{"formula": "barium calcium beryllium antimonide BaCaBeSb2", "sg": "Cmc21", "xc": "PET-OMat-S (machine-learned potential)", "lowest optical phonon at the zone centre (negative if imaginary) [cm⁻¹]": 51.64}
{"formula": "Li2STe3Tl2", "sg": "C2", "case": "(001) biaxial strain, ε = +1%", "xc": "r2SCAN", "lowest optical phonon at the zone centre (negative if imaginary) [cm⁻¹]": 39.80}
{"formula": "Pt-Au-Hg compound Pt2AuHg3", "sg": "P4/mmm", "case": "external pressure of 3 GPa", "xc": "HISS", "lowest optical phonon at the zone centre (negative if imaginary) [cm⁻¹]": 38.34}
{"formula": "BaPtZnIn", "sg": "R3m", "xc": "PBEsol", "lowest optical phonon at the zone centre (negative if imaginary) [cm⁻¹]": 62.02}
{"formula": "Hg2SiGeP4", "sg": "I-4", "xc": "LDA", "lowest optical phonon at the zone centre (negative if imaginary) [cm⁻¹]": 43.09}
{"formula": "Mn-Ir-Pt-Au compound MnIrPtAu", "sg": "Pmmm", "xc": "r2SCAN", "remark": "not the ground state", "lowest optical phonon at the zone centre (negative if imaginary) [cm⁻¹]": 87.36}
{"formula": "Ag2SrGeCl6", "sg": "R3", "xc": "PBEsol", "lowest optical phonon at the zone centre (negative if imaginary) [cm⁻¹]": 39.64, "mean electronic relative permittivity": 4.159, "long-wavelength refractive index (mean over directions)": 2.039, "birefringence (extraordinary less ordinary index)": -0.029}
{"formula": "L11 AgPt", "xc": "HSE06", "lowest optical phonon at the zone centre (negative if imaginary) [cm⁻¹]": 73.11}
{"formula": "CdS2TeZn2", "sg": "P3m1", "xc": "PBEsol", "lowest optical phonon at the zone centre (negative if imaginary) [cm⁻¹]": 42.42, "mean lattice thermal conductivity at 300 K [W/(m K)]": 8.364, "lattice thermal conductivity across the c axis at 300 K [W/(m K)]": 8.588, "lattice thermal conductivity along the c axis at 300 K [W/(m K)]": 7.917, "mean lattice thermal conductivity at 300 K with a single isotope of each element [W/(m K)]": 8.658}
{"formula": "Hf3GeO8", "sg": "Pmmm", "xc": "PET-OMAD-S (machine-learned potential)", "lowest optical phonon at the zone centre (negative if imaginary) [cm⁻¹]": 52.62}
{"formula": "Cu2AgAu", "sg": "P2/m", "xc": "HSE06", "lowest optical phonon at the zone centre (negative if imaginary) [cm⁻¹]": 41.79}
{"formula": "NiCoO2", "sg": "R-3m", "xc": "LDA", "lowest optical phonon at the zone centre (negative if imaginary) [cm⁻¹]": 195.8}
{"formula": "CaZrRhAl", "sg": "F-43m", "xc": "PBEsol", "lowest optical phonon at the zone centre (negative if imaginary) [cm⁻¹]": 149.3}
{"formula": "Fe2Co", "sg": "P-3m1", "case": "-1.5% biaxial strain in the (0001) plane", "xc": "PET-OMat-S (machine-learned potential)", "lowest optical phonon at the zone centre (negative if imaginary) [cm⁻¹]": 199.7}
{"formula": "lanthanum rhodium arsenide LaRhAs", "sg": "I41md", "xc": "r2SCAN", "lowest optical phonon at the zone centre (negative if imaginary) [cm⁻¹]": 64.40}
{"formula": "Co-Ni compound Co4Ni", "sg": "Immm", "case": "(100) biaxial strain, ε = -1.2%", "xc": "PBEsol", "lowest optical phonon at the zone centre (negative if imaginary) [cm⁻¹]": 126.6}